CH3CH2OH* dissociation into CH3CHOH* + H* on the Rh(111) surface at an acac coverage of 1.9 nm⁻² (1.57 nm² cell, acac: acetylacetonate) was studied in r2SCAN+rVV10//rev-vdW-DF2 (remark: the same calculation in rev-vdW-DF2 missed its lab check on clean surfaces' barriers; the slab's lower magnetic state isn't used), where its activation barrier from the adsorbed reactant equals 0.88 eV and its reverse activation barrier from the separately adsorbed products equals 0.68 eV.

Within r2SCAN+rVV10//rev-vdW-DF2, the reaction Ir(EtCp)(cod)* → Ir(EtCp)* + cod* on Ir(100) (cod: 1,5-cyclooctadiene) (remark: the same calculation in rev-vdW-DF2 missed its lab check; only an estimate, as no saddle converged) is found to have an activation barrier from the adsorbed reactant of 3.46 eV and an energy of the transition state relative to the gas-phase reactant of 1.23 eV.